## orthorhombic Li₂UO₄ (lithium monouranate) (Pbam), temperature: 300
Boltzmann equation in r²SCAN results
directionally averaged lattice thermal conductivity κ_L at 300 K from the r2SCAN phonon BTE: 9.62 W m-1 K-1
ratio of coherence conductivity κ_c to total lattice thermal conductivity κ_L at 300 K (BTE with the r2SCAN functional): 4 %

## Nd2Mg3O2Br8 (P-3m1), temperature: 300
Boltzmann equation in r²SCAN+rVV10 results
directionally averaged lattice thermal conductivity κ_L at 300 K from the r2SCAN phonon BTE: 4.26 W m-1 K-1
κ_lat along the lowest-conductivity axis (T = 300 K, BTE, r²SCAN): 0.38 W m-1 K-1
lattice thermal conductivity anisotropy ratio κ_max/κ_min at 300 K (BTE, r2SCAN): 16.17
mean relative phonon linewidth at 300 K (BTE, r2SCAN): 4.3 %
ratio of coherence conductivity κ_c to total lattice thermal conductivity κ_L at 300 K (BTE with the r2SCAN functional): 3 %

## monoclinic rubidium silver cadmium sulfide (RbAgCdS₂) (P2₁/c), temperature: 300
Boltzmann equation in r²SCAN+rVV10 results
directionally averaged lattice thermal conductivity κ_L at 300 K from the r2SCAN phonon BTE: 0.59 W m-1 K-1
κ_lat along the lowest-conductivity axis (T = 300 K, BTE, r²SCAN): 0.56 W m-1 K-1
lattice thermal conductivity anisotropy ratio κ_max/κ_min at 300 K (BTE, r2SCAN): 1.10
mode-averaged phonon linewidth normalized by frequency at 300 K in r2SCAN with van der Waals corrections: 5.6 %
relative coherence contribution to the lattice thermal conductivity at 300 K (dispersion-corrected r2SCAN): 33 %

## rhombohedral Li₂Tm₃PS₄ (R3m), temperature: 300
Boltzmann equation in r²SCAN results
directionally averaged lattice thermal conductivity κ_L at 300 K from the r2SCAN phonon BTE: 6.20 W m-1 K-1
mean relative phonon linewidth at 300 K (r2SCAN): 2.2 %
ratio of coherence conductivity κ_c to total lattice thermal conductivity κ_L at 300 K (BTE with the r2SCAN functional): 2 %